- LiZnGa (No. 156), wavelength: 300, thickness: 10: DFT (PBEsol) b* -2, C* value in CIELAB colour space 2, α_sol (flat surface) 19 %, light transmittance τ_v of a layer of thickness 10 nm under daylight illumination 21 %, hyperbolic window width ΔE 0.00 eV, polarization-dependent reflectance difference (300 nm) 20 points
- Sc2Zr3S7 (No. 2), wavelength: 633, thickness: 200: DFT (PBEsol) b* -4, C* value in CIELAB colour space 7, α_sol (flat surface) 55 %, light transmittance τ_v of a layer of thickness 200 nm under daylight illumination 1 %, hyperbolic window width ΔE 0.00 eV, polarization-dependent reflectance difference (633 nm) 1 points
- Li6Cu8Cd15 (R-3m), wavelength: 633, thickness: 10: DFT (r2SCAN) b* 23, C* value in CIELAB colour space 24, α_sol (flat surface) 19 %, light transmittance τ_v of a layer of thickness 10 nm under daylight illumination 51 %, hyperbolic window width ΔE 0.00 eV, polarization-dependent reflectance difference (633 nm) 3 points
- MgPdIn (No. 216), wavelength: 633, thickness: 10: DFT (PBEsol) b* 26, C* value in CIELAB colour space 28, α_sol (flat surface) 18 %, light transmittance τ_v of a layer of thickness 10 nm under daylight illumination 53 %, hyperbolic window width ΔE 0.00 eV, polarization-dependent reflectance difference (633 nm) 0 points
- Sr2PtGaGe2 (No. 187), wavelength: 633, thickness: 10: r²SCAN+rVV10 b* -2, C* value in CIELAB colour space 6, α_sol (flat surface) 51 %, light transmittance τ_v of a layer of thickness 10 nm under daylight illumination 40 %, hyperbolic window width ΔE 0.00 eV, polarization-dependent reflectance difference (633 nm) 19 points